PBEsol (partly with r²SCAN force constants) + T-matrix and Boltzmann transport predicts that F on C's site in 4H-SiC (space group P63mc) (4H polytype, hexagonal (h) C site, charge +1, F relaxed off the site, no free-carrier scattering, 1e20 defects/cm³, averaged over directions) (remark: the same calculation in r2SCAN missed its lab check on dopants that give free carriers; the defect's scattering is probably a little low; from a small supercell, whose images affect the defect strongly; rough, as an atom is too loosely held to be harmonic) has a lattice thermal conductivity κL at 200 K of 202 W/m·K, a lattice thermal conductivity κL at 400 K of 106 W/m·K and a lattice thermal conductivity κL at 600 K of 75.9 W/m·K.

HSE06 (partly with r²SCAN force constants) + T-matrix and Boltzmann transport predicts that Hf on Ga's site in zinc-blende GaP (space group F-43m) (charge +1, no free-carrier scattering, 1e20 defects/cm³) (remark: the same calculation in r2SCAN missed its lab check on dopants that give free carriers; the defect's scattering is probably a little low; from a small supercell, whose images affect the defect strongly) has a lattice thermal conductivity κL at 200 K of 45.6 W/m·K, a lattice thermal conductivity κL at 400 K of 25.9 W/m·K and a lattice thermal conductivity κL at 600 K of 18.8 W/m·K.

PBEsol (partly with r²SCAN force constants) + T-matrix and Boltzmann transport gives Ge replacing In in ZnInGaO4 (space group R3m) (ordered model, charge +1, no free-carrier scattering, 1e20 defects/cm³, averaged over directions) (remark: the same calculation in r2SCAN missed its lab check on dopants that give free carriers; the defect's scattering is probably a little low; the real, disordered material conducts heat much less well) a lattice thermal conductivity κL at 200 K of 36.1 W/m·K, a lattice thermal conductivity κL at 400 K of 15.3 W/m·K and a lattice thermal conductivity κL at 600 K of 9.63 W/m·K.

HSE06 (partly with r²SCAN force constants) + T-matrix and Boltzmann transport predicts that substitutional W in diamond (C) (charge +1, 1 unpaired electron, no free-carrier scattering, 1e20 defects/cm³) (remark: the same calculation in r2SCAN missed its lab check on dopants that give free carriers; leaves out scattering by the defect's spin or reorientation; rough, as its electronic state depends on the k-points; the force constants are rough) has a lattice thermal conductivity κL at 200 K of 364 W/m·K, a lattice thermal conductivity κL at 400 K of 366 W/m·K and a lattice thermal conductivity κL at 600 K of 362 W/m·K.

HSE06 (partly with r²SCAN force constants) + T-matrix and Boltzmann transport gives C replacing Al in zinc-blende AlAs (neutral, 1 unpaired electron, 1e20 defects/cm³) (remark: the same calculation in r2SCAN missed its lab check; leaves out scattering by the defect's spin or reorientation; the change in the bonds probably reaches beyond the atoms calculated; from a small supercell, whose images affect the defect strongly) a lattice thermal conductivity κL at 200 K of 76.6 W/m·K, a lattice thermal conductivity κL at 400 K of 42.7 W/m·K and a lattice thermal conductivity κL at 600 K of 29.5 W/m·K.

HSE06 (partly with r²SCAN force constants) + T-matrix and Boltzmann transport gives F in an interstitial position in cubic BAs (charge -1, no free-carrier scattering, 1e20 defects/cm³) (remark: the same calculation in r2SCAN missed its lab check on dopants that give free carriers) a lattice thermal conductivity κL at 200 K of 396 W/m·K, a lattice thermal conductivity κL at 400 K of 260 W/m·K and a lattice thermal conductivity κL at 600 K of 198 W/m·K.

PBEsol (partly with r²SCAN force constants) + T-matrix and Boltzmann transport predicts that La replacing B in c-BP (neutral, La relaxed off the site, 1e20 defects/cm³) (remark: the same calculation in r2SCAN missed its lab check; from a small supercell, whose images affect the defect strongly; the force constants are rough) has a lattice thermal conductivity κL at 200 K of 108 W/m·K, a lattice thermal conductivity κL at 400 K of 75.5 W/m·K and a lattice thermal conductivity κL at 600 K of 61.6 W/m·K.

HSE06 (partly with r²SCAN force constants) + T-matrix and Boltzmann transport predicts that B replacing Al in zinc-blende AlP (neutral, 1e20 defects/cm³) (remark: the same calculation in r2SCAN missed its lab check) has a lattice thermal conductivity κL at 200 K of 108 W/m·K, a lattice thermal conductivity κL at 400 K of 52.1 W/m·K and a lattice thermal conductivity κL at 600 K of 34.9 W/m·K.

PBEsol (partly with r²SCAN force constants) + T-matrix and Boltzmann transport predicts that the gallium monovacancy (V_Ga) in corundum-type Ga2O3 (charge -3, no free-carrier scattering, 1e20 defects/cm³, averaged over directions) (remark: the same calculation in r2SCAN missed its lab check on dopants that give free carriers; the defect's scattering is probably a little low; the change in the bonds probably reaches beyond the atoms calculated; a lower structure may have been missed; this charge state may not be the stable one) has a lattice thermal conductivity κL at 200 K of 18.9 W/m·K, a lattice thermal conductivity κL at 400 K of 9.37 W/m·K and a lattice thermal conductivity κL at 600 K of 6.43 W/m·K.

PBEsol (partly with r²SCAN force constants) + T-matrix and Boltzmann transport gives Fe in an interstitial position in cubic BN (charge +2, no free-carrier scattering, 1e20 defects/cm³) (remark: the same calculation in r2SCAN missed its lab check on dopants that give free carriers; the defect's scattering is probably a little low; from a small supercell, whose images affect the defect strongly; rough, as an atom is too loosely held to be harmonic) a lattice thermal conductivity κL at 200 K of 147 W/m·K, a lattice thermal conductivity κL at 400 K of 178 W/m·K and a lattice thermal conductivity κL at 600 K of 177 W/m·K.

PBEsol (partly with r²SCAN force constants) + T-matrix and Boltzmann transport gives C replacing Al in sapphire (Al2O3) (charge +1, C relaxed off the site, no free-carrier scattering, 1e20 defects/cm³, averaged over directions) (remark: the same calculation in r2SCAN missed its lab check on dopants that give free carriers; the defect's scattering is probably a little low) a lattice thermal conductivity κL at 200 K of 47.0 W/m·K, a lattice thermal conductivity κL at 400 K of 20.7 W/m·K and a lattice thermal conductivity κL at 600 K of 14.1 W/m·K.

HSE06 (partly with r²SCAN force constants) + T-matrix and Boltzmann transport predicts that S replacing As in zinc-blende InAs (space group F-43m) (charge +1, no free-carrier scattering, 1e20 defects/cm³) (remark: the same calculation in r2SCAN missed its lab check on dopants that give free carriers; the defect's scattering is probably a little low) has a lattice thermal conductivity κL at 200 K of 35.5 W/m·K, a lattice thermal conductivity κL at 400 K of 16.9 W/m·K and a lattice thermal conductivity κL at 600 K of 10.5 W/m·K.

HSE06 (partly with r²SCAN force constants) + T-matrix and Boltzmann transport gives C replacing N in β-Si3N4 (2c (on the threefold axis) N site, neutral, 1 unpaired electron, 1e20 defects/cm³, averaged over directions) (remark: the same calculation in r2SCAN missed its lab check; leaves out scattering by the defect's spin or reorientation; this method makes the pure crystal's conductivity far too high) a lattice thermal conductivity κL at 200 K of 302 W/m·K, a lattice thermal conductivity κL at 400 K of 123 W/m·K and a lattice thermal conductivity κL at 600 K of 75.7 W/m·K.

HSE06 (partly with r²SCAN force constants) + T-matrix and Boltzmann transport predicts that a vacancy on N's site in wurtzite AlN (space group P63mc) (charge +3, no free-carrier scattering, 1e20 defects/cm³, averaged over directions) (remark: the same calculation in r2SCAN missed its lab check on dopants that give free carriers; the defect's scattering is probably a little low; a lower structure may have been missed; this charge state may not be the stable one) has a lattice thermal conductivity κL at 200 K of 206 W/m·K, a lattice thermal conductivity κL at 400 K of 109 W/m·K and a lattice thermal conductivity κL at 600 K of 77.9 W/m·K.

HSE06 (partly with r²SCAN force constants) + T-matrix and Boltzmann transport gives Se replacing As in zinc-blende GaAs (charge +1, no free-carrier scattering, 1e20 defects/cm³) (remark: the same calculation in r2SCAN missed its lab check on dopants that give free carriers; the defect's scattering is probably a little low) a lattice thermal conductivity κL at 200 K of 63.6 W/m·K, a lattice thermal conductivity κL at 400 K of 30.3 W/m·K and a lattice thermal conductivity κL at 600 K of 19.4 W/m·K.

r²SCAN + T-matrix and Boltzmann transport gives Co replacing Mg in MgO (space group Fm-3m) (neutral, 3 unpaired electrons, 1e20 defects/cm³) (remark: this method missed its lab check; leaves out scattering by the defect's spin or reorientation) a lattice thermal conductivity κL at 200 K of 68.8 W/m·K, a lattice thermal conductivity κL at 400 K of 34.0 W/m·K and a lattice thermal conductivity κL at 600 K of 21.9 W/m·K.

HSE06 (partly with r²SCAN force constants) + T-matrix and Boltzmann transport gives N on O's site in wurtzite BeO (space group P63mc) (charge -1, no free-carrier scattering, 1e20 defects/cm³, averaged over directions) (remark: the same calculation in r2SCAN missed its lab check on dopants that give free carriers; the defect's scattering is probably a little low; the change in the bonds probably reaches beyond the atoms calculated) a lattice thermal conductivity κL at 200 K of 599 W/m·K, a lattice thermal conductivity κL at 400 K of 225 W/m·K and a lattice thermal conductivity κL at 600 K of 138 W/m·K.

HSE06 (partly with r²SCAN force constants) + T-matrix and Boltzmann transport predicts that Au in an interstitial position in α-Ge (charge +1, no free-carrier scattering, 1e20 defects/cm³) (remark: the same calculation in r2SCAN missed its lab check on dopants that give free carriers; rough, as an atom is too loosely held to be harmonic) has a lattice thermal conductivity κL at 200 K of 35.9 W/m·K, a lattice thermal conductivity κL at 400 K of 22.4 W/m·K and a lattice thermal conductivity κL at 600 K of 16.7 W/m·K.

r²SCAN + T-matrix and Boltzmann transport predicts that the silicon monovacancy (V_Si) in diamond cubic Si (space group Fd-3m) (charge +2, no free-carrier scattering, 1e20 defects/cm³) (remark: this method missed its lab check on dopants that give free carriers; the change in the bonds probably reaches beyond the atoms calculated; a lower structure may have been missed; this charge state may not be the stable one; rough, as an atom is too loosely held to be harmonic; sensitive to a small gap between the defect's levels) has a lattice thermal conductivity κL at 200 K of 67.0 W/m·K, a lattice thermal conductivity κL at 400 K of 42.3 W/m·K and a lattice thermal conductivity κL at 600 K of 31.9 W/m·K.

HSE06 (partly with r²SCAN force constants) + T-matrix and Boltzmann transport predicts that C replacing O in rutile SnO2 (space group P42/mnm) (charge +4, C relaxed off the site, like an interstitial beside a vacancy, no free-carrier scattering, 1e20 defects/cm³, averaged over directions) (remark: the same calculation in r2SCAN missed its lab check on dopants that give free carriers; the defect's scattering is probably a little low; rough, as a distortion around the defect is nearly unstable) has a lattice thermal conductivity κL at 200 K of 24.1 W/m·K, a lattice thermal conductivity κL at 400 K of 15.7 W/m·K and a lattice thermal conductivity κL at 600 K of 11.9 W/m·K.

r²SCAN + T-matrix and Boltzmann transport predicts that Hf replacing Ge in rutile GeO2 (neutral, 1e20 defects/cm³, averaged over directions) (remark: this method missed its lab check) has a lattice thermal conductivity κL at 200 K of 55.9 W/m·K, a lattice thermal conductivity κL at 400 K of 28.4 W/m·K and a lattice thermal conductivity κL at 600 K of 19.2 W/m·K.

HSE06 (partly with r²SCAN force constants) + T-matrix and Boltzmann transport gives Br replacing N in hexagonal GaN (charge +2, no free-carrier scattering, 1e20 defects/cm³, averaged over directions) (remark: the same calculation in r2SCAN missed its lab check on dopants that give free carriers; the defect's scattering is probably a little low) a lattice thermal conductivity κL at 200 K of 149 W/m·K, a lattice thermal conductivity κL at 400 K of 78.4 W/m·K and a lattice thermal conductivity κL at 600 K of 56.5 W/m·K.

r²SCAN + T-matrix and Boltzmann transport predicts that Er replacing Si in zinc-blende GeSi (ordered model, charge -1, Er relaxed off the site, no free-carrier scattering, 1e20 defects/cm³) (remark: this method missed its lab check on dopants that give free carriers; the real, disordered material conducts heat much less well; rough, as an atom is too loosely held to be harmonic) has a lattice thermal conductivity κL at 200 K of 28.8 W/m·K, a lattice thermal conductivity κL at 400 K of 20.2 W/m·K and a lattice thermal conductivity κL at 600 K of 16.6 W/m·K.

PBEsol (partly with r²SCAN force constants) + T-matrix and Boltzmann transport gives Mg on In's site in bixbyite In2O3 (space group Ia-3) (C2-symmetric In site, charge -1, no free-carrier scattering, 1e20 defects/cm³) (remark: the same calculation in r2SCAN missed its lab check on dopants that give free carriers; the defect's scattering is probably a little low) a lattice thermal conductivity κL at 200 K of 20.3 W/m·K, a lattice thermal conductivity κL at 400 K of 8.87 W/m·K and a lattice thermal conductivity κL at 600 K of 5.93 W/m·K.